Computed values

We ran r2SCAN on AuPt3Ru2V2 (Fmmm, #69) (remark: doubtful) and found that its mean distance from Au to its 12 nearest neighbours is 2.742 Å.
We ran r2SCAN on Pd2Au3Ni3 (C222, #21) and found that its mean distance from Au to its 12 nearest neighbours is 2.744 Å.